* monoclinic Bi₃FeO₇ [P2₁, monoclinic]: r²SCAN density ρ 8.64 g/cc, cohesive energy 4.07 eV atom⁻¹
* La3SbSe2 [C2/m]: r²SCAN transparency bandwidth above the lowest plasmon energy 0.00 eV, spectral width of the hyperbolic region 0.00 eV, C* (CIE L*C*h) 6, L* value 58, CIELAB red–green component -6, colour coordinate b* 1
* orthorhombic LaMnSi₂ [Cmcm, orthorhombic]: r²SCAN attenuation length at a wavelength of 30.4 nm from time-dependent DFT 53.6 nm, attenuation length at a wavelength of 58.4 nm from time-dependent DFT 16.6 nm, TDDFT reflectance at 30.4 nm 0.60 %, TDDFT reflectance at 58.4 nm 3.12 %
* monoclinic Gd₂HgO₄ [C2/m, monoclinic]: r²SCAN (remark: without scattering by spins) κ_ph,a (300 K, r2SCAN BTE) 6.02 W/(m K), κ_ph(300 K) parallel to b from the Peierls–Boltzmann equation at the r²SCAN level 5.55 W/(m K), lattice thermal conductivity κ_L in the c direction at room temperature from the phonon BTE with the r2SCAN functional 5.60 W/(m K), Tr(κ_L)/3 of the isotopically pure material at room temperature (BTE, r2SCAN functional) 5.39 W/(m K), highest principal lattice thermal conductivity (LTC) at room temperature from an r2SCAN phonon BTE calculation 6.32 W/(m K)
* orthorhombic YMg₄Pd [Pmma, orthorhombic]: r²SCAN mean atomic volume 22.3 Å³/atom
* monoclinic Mn₅O₈ [C2/m, monoclinic]: Boltzmann equation in r2SCAN (remark: without scattering by spins) lattice thermal conductivity anisotropy κ_max/κ_min at room temperature (r2SCAN) 1.76, κ_lat along the lowest-conductivity axis (T = 300 K, r²SCAN) 8.35 W/(m K), lattice thermal conductivity (κ_xx + κ_yy + κ_zz)/3 at room temperature (r2SCAN, BTE) 12.41 W/(m K)
* orthorhombic ZnHfN₂ [Pna2₁, orthorhombic], (100) slab: r²SCAN E_surf 1.78 J/m²
* monoclinic molybdenum dibromide dioxide [Cc, monoclinic], temperature: 300, mass of: Br, mass: 16.0: Boltzmann equation in r2SCAN+D4, with Br's mass set to 16 r2SCAN Boltzmann-transport lattice thermal conductivity κ_lat at room temperature, averaged over x, y and z, with the mass of one element artificially changed 2.98 W/(m K), maximum directional κ_L at room temperature from the r2SCAN phonon Boltzmann transport equation with one element's mass modified 4.64 W/(m K), lattice thermal conductivity along the least conductive direction at room temperature (BTE, r2SCAN, one element's atomic mass modified) 0.70 W/(m K), κ_lat anisotropy ratio (max/min) at room temperature from the r2SCAN phonon BTE with mass substitution on a single element 6.64, orientationally averaged lattice thermal conductivity κ_l at room temperature with monoisotopic elements and mass substitution on one species (Peierls–Boltzmann equation, r2SCAN) 3.01 W/(m K), average phonon linewidth-to-frequency ratio at room temperature from the r2SCAN Boltzmann transport equation with the mass of one element modified 2.54 %
* tetragonal Na₂ZnSiTe₄ [I4̄2m, tetragonal]: r2SCAN+rVV10 magnetization M 0.00 μ_B/atom
* monoclinic DyPt₈P₂ [C2/m, monoclinic], (001) slab: r²SCAN electron work function 5.19 eV
* trigonal ordered CdSe₀.₅S₀.₅ [P3m1, trigonal], (112̄0) slab: r²SCAN E_surf 0.36 J/m²
* tetragonal CuHg₂BSe₄ [I4̄2m, tetragonal], (102) slab: r2SCAN+rVV10 IP 5.25 eV
* rhombohedral ZnGaPS [R3m, rhombohedral]: BSE on r2SCAN S K-edge linear dichroism 0.17 Mb, redshift of the first sulfur K-edge peak from the conduction band onset by the Bethe-Salpeter equation -0.7 eV
* ScInSe3 [Cmc21]: HSE06+D3 E_f -1.28 eV atom⁻¹
* orthorhombic Gd₃GaO₆ [Cmc2₁, orthorhombic]: r2SCAN, with HSE06's ε∞ maximum thickness-extensional electromechanical coupling k_t² 0.2 %, maximum longitudinal piezoelectric voltage coefficient 18.7 mV m/N, maximum energy harvesting figure of merit e31,f²/ε 0.9 GPa, highest piezoelectric coupling k² for thickness-shear vibration 1.3 %
* tetragonal La₄Sn₂O [I4/mmm, tetragonal]: r²SCAN spectral width of the hyperbolic region 0.00 eV, C* (CIE L*C*h) 1, L* value 71, CIELAB red–green component -1, colour coordinate b* 1, lowest principal plasma energy 1.94 eV
* triclinic Zr₆CuO [P1̄, triclinic]: r2SCAN, with independent particles film extinction coefficient at 193 nm 1.98, optical constant n of the film at a wavelength of 193 nm 1.14, absorber thickness for OD = 3 at λ = 193 nm 56 nm
* tetragonal Cu₂HgSiS₄ [I4̄2m, tetragonal]: HSE calculated energy gap 1.57 eV
* pyroxene-type BiGaO₃: r2SCAN with the gap of HSE06, with independent particles film extinction coefficient at 365 nm 0.00, optical constant n of the film at a wavelength of 365 nm 2.38
* orthorhombic ZnSiAsP [I2₁2₁2₁, orthorhombic], (211) slab: r²SCAN E_surf 0.93 J/m²
* trigonal LiSbTeO₆ [P3̄1c, trigonal]: r²SCAN G-modulus 34 GPa, Young's modulus E 87 GPa
* Ni6GaSi [P4/mmm], (111) surface: r²SCAN E_surf 2.21 J/m²
* orthorhombic CsTbBeSe₃ [Cmcm, orthorhombic]: Boltzmann equation in r2SCAN mean relative phonon linewidth at room temperature (r2SCAN) 10.2 %
* orthorhombic HgZn₂S₃ [Fdd2, orthorhombic]: r2SCANh calculated energy gap 2.08 eV